First-principles data

* intermetallic Ru5Ni2 (space group R-3m, No. 166): GGA-PBEsol lowest Γ-point phonon frequency excluding acoustic modes (imaginary reported as negative) 60.46 1/cm
* In3Se2S2 (space group C2/m, No. 12): BEEF-vdW electronic density of states near the Fermi level (within about 0.2 eV) 0.194 states/eV per atom
* stillwellite-type PbBPO5: HSE06+BSE binding energy of the first direct exciton 0.794 eV, E_X (lowest bright state) 5.448 eV, refractive index at 589 nm including excitonic effects 1.960
* Hf2Ni2AlSb (space group I-42d): r²SCAN bulk modulus K 139 GPa
* intermetallic MgSc2Hf (space group R-3m, No. 166): HSE12 calculated electronic band gap 0.00 eV
* CdI2 (cadmium iodide), Te replacing I in a sheet, 1 in 24: HISS VBM depth below vacuum 6.97 eV
* intermetallic MnFe7(100) slab (space group I4/mmm, No. 139), 9.9 Å film: HISS (remark: doubtful) work function φ 4.70 eV
* RbGeF2Cl (space group P21/m, No. 11): HSE minimum atomic pair distance r_min 1.828 angstrom
* intermetallic CaTi2Ir2 (space group I4/mmm, No. 139), neutral Ir self-interstitial, 25-atom cell: vdW-DF-C09 electronic density of states near the Fermi level (within about 0.4 eV) 0.630 states/eV per atom
* CdSn3Zn2O6 (cadmium tin zinc oxide) (space group Cm, No. 8), neutral antisite Zn on the Sn sublattice (site 3 of 3), 24-atom cell: M06-HF calculated largest E_g near the Fermi energy 6.928 eV, calculated energy gap between occupied and unoccupied states 6.928 eV
* Li2CaBr4 (lithium calcium bromide) (space group C2/m, No. 12), (110) surface plane, 12.1 Å film: HSE calculated E_g^dir 5.646 eV
* Lu3Li3SeS5 (space group Cm, No. 8): PET-MAD-S 1.6 (machine-learned potential) bulk modulus K 53 GPa
* LaVN2 (lanthanum vanadium nitride) (space group P3121, No. 152), (10-10) surface plane, 11.2 Å film: LDA (remark: doubtful: it includes the strain energy of another functional's geometry) E_surf 1.89 J m⁻²
* TiHfSi2O8(010) slab (space group Immm, No. 71), 9.4 Å film: HISS VBM depth below vacuum 9.32 eV
* Ge5Si(001) slab (space group P21/m, No. 11), 9.7 Å film, hydrogen-capped: GGA-PBEsol VBM depth below vacuum 4.43 eV
* Cs2Li3Br5 (cesium lithium bromide) (space group C2/m, No. 12), Te replacing Br (4-fold site), 1 in 15: LDA (remark: doubtful: it includes the strain energy of another functional's geometry) substitution energy 3.44 eV
* Nb4SiBi2, slab model of the (100) surface, about 10 Å thick (on the ordered crystal's own axes): HSE03 calculated electronic band gap 0.00 eV
* π-phase Al9FeMg3Si5, Cd replacing Al (3-fold site), 1 in 18: AM05 electronic density of states near the Fermi level (within about 0.4 eV) 0.245 states/eV per atom
* ScHf4Rh5 (space group P4/mmm), (101) surface, 6.3 Å film: GGA-PBEsol electronic density of states near the Fermi level (within about 0.2 eV) 0.848 states/eV per atom
* CuS (copper sulfide) (space group F-43m, No. 216): GGA-PBEsol electronic density of states near the Fermi level (within about 0.4 eV) 0.738 states/eV per atom
* Hf3WScY2N8 (space group C2/m, No. 12): r²SCAN crystallographic density D_x 9.173 g/cm3, ⟨d_NN⟩ 2.192 angstrom, a-axis length 11.02 angstrom, cell length b 6.422 angstrom, length of lattice vector c 6.520 angstrom, lattice parameter β (conventional cell) 124.2 °
* TaMn2Si (tantalum manganese silicide) (space group Fm-3m, No. 225), Ge replacing Si, 1 in 8: GGA-PBEsol electronic density of states near the Fermi level (within about 0.4 eV) 0.849 states/eV per atom, DOS spin polarization near E_F -42.31 %, M_tot per cell 7.405 μ_B, largest local magnetic moment (spin contribution) 0.547 μ_B
* intermetallic ScPtPdIn (space group F-43m, No. 216): GGA-PBEsol cell volume per atom 17.1 Å³ per atom
* KHgS (potassium mercury sulfide) (space group C2/m, No. 12), (001) surface plane, 7.1 Å film: optB88-vdW (remark: doubtful: it includes the strain energy of another functional's geometry) E_surf 0.29 J m⁻²